First-principles data

RPBE on r2SCAN+rVV10 geometries predicts that a tetragonal P42/nmc ZrO₂ (100) film sandwiched between Rh(110) electrodes under short-circuit conditions (8 cation planes thick, clamped to the polar phase's lattice, pseudocubic indices, fourfold axis in the plane along the polar phase's long axis, fcc Rh strained to fit the film, abrupt single-domain model) (remark: not checked against measurements) has a ΔE vs. the same capacitor with a polar film of 26 meV per formula unit and a ΔE_interfaces+field relative to the polar capacitor of -0.16 J/m^2. PBEsol on r2SCAN+rVV10 geometries gives a shorted capacitor of monoclinic (P21/c) HfO2 (001) between RuAl(110) electrodes (8 cation planes thick, clamped to the polar phase's lattice, twofold axis a along the polar phase's long axis, CsCl-type RuAl strained to fit the film, abrupt single-domain model) (remark: not checked against measurements) a ΔE vs. the same capacitor with a polar film of -49 meV per formula unit and a ΔE_interfaces+field relative to the polar capacitor of 0.04 J/m^2. LDA on r2SCAN+rVV10 geometries predicts that a shorted capacitor of tetragonal (P42/nmc) Hf0.5Zr0.5O2 (100) between RuAl(110) electrodes (8 cation planes thick, ordered alloy, clamped to the polar phase's lattice, pseudocubic indices, fourfold axis in the plane along the polar phase's long axis, CsCl-type RuAl strained to fit the film, abrupt single-domain model) (remark: not checked against measurements) has a ΔE vs. the same capacitor with a polar film of 49 meV per formula unit and a ΔE_interfaces+field relative to the polar capacitor of -0.08 J/m^2.